DFT results

At the r2SCAN level, tetragonal tantalum arsenide(001) (I41md, No. 109) shows a surface energy γ of 2.32 J/m^2.

At the r2SCAN+DMFT at 600 K, paramagnetic level, Li2AgO2 (Immm) (double counting: following, bands: r2scan, kelvin: 600) shows a largest long-time local moment (z component, paramagnetic DMFT) of 0.57 Bohr magnetons and a largest single-axis instantaneous local moment from dynamical mean-field theory of 0.78 Bohr magnetons.

At the r2SCAN level, cubic MgPdTe (F-43m, No. 216) shows an E_f of -0.74 eV/atom.

At the r2SCAN+rVV10 level, hexagonal dinickel phosphide (P-62m, No. 189) shows a calculated E_g of 0.00 eV. In experiments on Ni2P (P-62m), the band gap is 0 eV (metallic, no gap).